PBE0-D3(BJ) predicts that the gas-phase reaction SiCl3F → SiCl2F + Cl has a ΔrH(298 K) of 456.5 kJ mol⁻¹ and a reaction entropy at 298 K and 1 bar of 151 J/(mol K).
PW6B95-D3(BJ)//ωB97X-D3(BJ) gives the gas-phase reaction Al(CH3CH(CH3)O)(CH3)2 + SiH3NHSiH3 → Al(N(SiH3)2)(CH3)2 + CH3CH(CH3)OH (second reactant: a molecular model of an imide bridge; surface modeled: silicon nitride) (remark: not checked against measurements) a ΔrH(298 K) of 29.6 kJ mol⁻¹.
r2SCAN-D4//PBE0-D3(BJ) gives the gas-phase reaction Al(dmap)(CH3)2 → Al(CH3N(CH2)CH2CH(CH3)O)(CH3) + CH4 (dmap: 1-dimethylamino-2-propoxide) (remark: not checked against measurements) a ΔrH(298 K) of 100.4 kJ mol⁻¹.
ωB97M(2)//PBE0-D3(BJ) gives the gas-phase reaction Se(NiPr2)2 → Se(NHiPr)(NiPr2) + propene (remark: not checked against measurements) a ΔH_rxn at 298 K of 60.6 kJ mol⁻¹.